Calculated properties

With HSE06, we obtain for SrRhIrGe2 [I-4m2] (+0.5% biaxial strain in the (110) plane) a calculated band gap of 0.00 eV. With r2SCAN, we obtain for PbSiCl₆ [Fm-3m, #225] a volume per atom of 32.7 Å³/atom.